DFT results

r²SCAN+U run on Gd3VO5(OH)3 in P21/m finished: field gradient Vzz (V) = 11.5 ×10²¹ V/m², field gradient's asymmetry (V) = 0.06, quadrupole coupling size (V) = 14.5 MHz, highest NQR line (V) = 3.11 MHz
r²SCAN+U run on U2Ta6O19 in #63 finished: site moments (U) = 1.67 μB